Calculated properties

## amorphous-phase InGaZnO4, Zn atom (neighbours O at 1.91, 1.91 and 2.06 Å; nearest metal Ga at 3.05 Å; 2.19 Å from the defect) at an O vacancy (charge +2; the missing O was bonded to 1 In and 3 Zn; nearest metals Zn at 2.2 Å, In at 2.2 Å, Zn at 2.4 Å, Zn at 2.5 Å and Zn at 3.3 Å)
HSE06 ΔSCF on r2SCAN geometries results
remark: not checked against measurements; a learned potential made the glass; without the cell's charged background, about 0.2 eV higher per unit of positive charge
Zn 2p core-level shift (CLS) from the mean Zn binding energy in the pristine film: 1.28 eV